formula	symmetry	theory	formation energy [eV per atom]
Ni₃RhAl₈	Pm3̄m, No. 221	mBEEF	-0.6